Simulation summary

| Crystal | Space group | Case | Theory | Remark | Result |
|---|---|---|---|---|---|
| triclinic Sr2Mg2Sb3 | P-1, triclinic | neutral Sr vacancy defect (Vac(Sr)) (11-fold site), 28-atom cell, μi = μi(pure element) | DFT (r2SCAN) | - | formation enthalpy 4.3 eV |
| rhombohedral VTi3C3N | R3m, rhombohedral | (11-20) facet, 4.5 Å thick | DFT (r2SCAN) | - | work function Φ 4.0 eV |
| rhombohedral V3CrSe8 | R-3m, rhombohedral | 2D sheet, 2 layers thick | r²SCAN+rVV10 | - | cleavage energy 0.4 J m-2 |
| monoclinic TaNi6Cu5 | P2/m, monoclinic | - | EAM (force field) | without LO-TO splitting | highest optical phonon frequency at Γ 299 cm⁻¹ |
| cubic BaIrP | P213, cubic | - | DFT-LDA | - | DOS within ~0.4 eV of EF 0.299 states/eV per atom |
| orthorhombic Li7AuN2 | Cmmm, orthorhombic | O at the N position (O(N)), 1/12 substitution | SevenNet-0 (machine-learned potential) | - | energy of substitution -3.8 eV |
| Ti3TaAl2C2 | P3m1 | (11-20) surface, 7.6 Å film | DFT (PBEsol) | - | work function Φ 3.4 eV |
| double perovskite Sr2ScSbO6 | P21/c, monoclinic | (0 1 0) facet, 8.5 Å thick | DFT (PBEsol) | - | ionization potential (IP) 6.1 eV |
| orthorhombic Ba3Cu2O5 | Immm, orthorhombic | (0 1 0) facet, 4.0 Å thick | hybrid DFT (HSE06) | - | calculated bandgap 0.5 eV |
| trigonal Sc2CF2 | P-3m1, trigonal | 2D sheet, 4 layers thick | HSE12s | - | ionization potential (IP) 5.3 eV |
| orthorhombic V5Mn6Si | Cmmm, orthorhombic | (0 1 0) facet, 18.0 Å thick | DFT (r2SCAN) | doubtful | work function Φ 4.7 eV |
| monoclinic Mn4Fe3Ni5 | Cm, monoclinic | Al at the Ni position (Al(Ni)) (site 5 of 5), 1/15 substitution | DFT (PBEsol) | not the ground state; doubtful: the cells may be in different spin or electronic states, so their differences needn't come from the stated change | DOS within ~0.4 eV of EF 1.179 states/eV per atom; spin polarisation near the Fermi level -12.88 %; net magnetic moment of the simulation cell (spin only) 7.553 Bohr magnetons; maximum spin magnetic moment on a single atom 2.539 Bohr magnetons |
| tetragonal CaY2Pd | P4/mmm, tetragonal | Sc at the Y position (Sc(Y)), 1/16 substitution | DFT (r2SCAN) | - | DOS within ~0.4 eV of EF 0.966 states/eV per atom |
| trigonal Pd2CuIn | P3m1, trigonal | Li at the Pd position (Li(Pd)) (next to 3 In and 9 Pd), 5.56% Li substitution | r²SCAN+SOC | - | DOS within ~0.4 eV of EF 0.472 states/eV per atom |
| Li3VOF5 | P1 | Fe substituting for V, 1 in 4 | DFT (r2SCAN) | - | net magnetic moment of the simulation cell (spin only) 7 Bohr magnetons; maximum spin magnetic moment on a single atom 3.050 Bohr magnetons |
| trigonal AlSiO3 | P-31m, trigonal | - | MACE-MPA-0 (machine-learned potential) | - | formation energy -2.7 eV/atom |
| rhombohedral VMo4 | R-3m, rhombohedral | (0001) facet, 4.5 Å thick | DFT (PBEsol) | - | work function Φ 3.8 eV |
| orthorhombic C3N | Cmmm, orthorhombic | neutral N vacancy defect (Vac(N)), C-rich environment, 32 atoms per supercell | DFT-LDA | doubtful: it includes the strain energy of another functional's geometry | formation enthalpy 5.3 eV |
| monoclinic WInO4 | P21/c, monoclinic | (0 0 1) facet, 10.6 Å thick | hybrid DFT (HSE06) | - | calculated bandgap 2.1 eV |
| monoclinic FeTa2O6 | C2/m, monoclinic | - | hybrid DFT (HSE06) | doubtful | calculated largest energy gap near the Fermi level 3.094 eV |
| hexagonal Ca3CuIn3Si2 | P-62m, hexagonal | (10-10) facet, 6.2 Å thick | r²SCAN+D3(BJ) | - | work function Φ 3.5 eV |
| ZrGa2Al3 | - | (001) film, about 12 Å thick (on the ordered crystal's own axes) | hybrid DFT (HSE06) | - | DOS within ~0.2 eV of EF 0.270 states/eV per atom |
| Heusler ScPd2Al | Fm-3m | (110) surface, 4.5 Å film | hybrid DFT (HSE06) | - | DOS within ~0.2 eV of EF 0.447 states/eV per atom |
| 4Ha-NbSe2 | - | Si at the Se position (Si(Se)) (site 4 of 4), 3.12% Si substitution | r²SCAN+D3(BJ) | - | unit-cell parameter a 3.482 Å; cell length c 25.28 Å; average distance from the dopant site to its 3 nearest neighbors 2.499 Å; per-atom volume change ΔV/V0 1.076 % |